Computed values

At the DFT (r2SCAN) level, rhombohedral Ba2BrP [R-3m] shows an average electron effective mass of 0.48 m0. At the DFT (r2SCAN) level, trigonal ordered In0.5Ga0.5N [P-3m1] (in the unit cell of InAlN2) shows an average electron effective mass of 0.12 m0. According to PBEsol+D3, hexagonal In2Mg2O5 [P6_3/mmc] has an average electron effective mass of 0.24 m0. According to DFT (PBEsol), 36H-carborundum (+4.5% uniaxial deformation along [0001]) has an average electron effective mass of 0.58 m0. In experiments on unstrained SiC (6H, P63mc), the electron mass is 0.61 m_e. At the vdW-DF level, perovskite yttrium orthochromite (+1.6% axial strain along [100] at fixed cross-section) (remark: not the ground state; doubtful: the result may have an error that comes from the set-up or the analysis) shows an average electron effective mass of 2.15 m0. At the mBEEF level, monoclinic BiCa5O2P [Cm] (remark: doubtful) shows an average electron effective mass of 0.54 m0. According to mBJ, rhombohedral F6Rb3Sb [R3] has an average electron effective mass of 4.98 m0. At the DFT (r2SCAN) level, orthorhombic Al4InNP4 [Imm2] shows an average electron effective mass of 0.40 m0.